compound; symmetry; case; method; E_form [eV atom⁻¹]
monoclinic La3Fe2O10; No. 12; -; PBE; -2.24
Tl2SnTe2; P1; no spin; r²SCAN+rVV10; -0.30